Calculated properties

Task: estimate the MACE-MPA-0 (machine-learned potential) result for a two-dimensional structure of Pd$_{2}$Pt$_{2}$S$_{4}$SeTe$_{3}$.
Answer: ΔE$_{mix}$ vs. isostructural 2D PdPtSe$_{2}$S$_{2}$ and 2D PdPtTe$_{2}$S$_{2}$ -1.224 meV per atom